First-principles data

Calculations on F on O's site next to a vacancy of Mg in MgO (Fm-3m) (charge -1, atom: Mg with 5 O at 2.02 to 2.14 Å and 1 F at 2.18 Å, 2.2 Å from the defect) with r2SCAN ΔSCF (remark: such values missed their lab check, which had only other elements; the frozen core may make Mg's shifts 10 to 20% too large) yield a Mg 2p core-level shift relative to the perfect crystal of 0.00 eV, an initial-state contribution to the Mg 2p core-level shift relative to the perfect crystal of -0.06 eV and a screening contribution to the Mg 2p binding-energy shift with respect to the pristine crystal of 0.06 eV.
Calculations on the F_O-Mg_Zn complex in monoclinic InGaZnO4 (P2/m, no. 10) (Ga and Zn ordered in rows, charge +1, on the O site with 1 Zn at 1.98 Å and 3 In at 2.15 to 2.17 Å, atom: Mg with 4 O at 1.94 to 2.10 Å and 1 F at 2.03 Å, part of the defect) with r2SCAN ΔSCF (remark: such values missed their lab check, which had only other elements; the frozen core may make Mg's shifts 10 to 20% too large) yield a ΔE_B(Mg 2p) relative to Mg_Zn (q = 0) of 0.58 eV, an initial-state Mg 2p binding-energy shift with respect to the Mg_Zn defect with charge 0 of 0.53 eV and a core-hole screening contribution to the Mg 2p binding-energy shift with respect to substitutional Mg_Zn with charge 0 of 0.05 eV.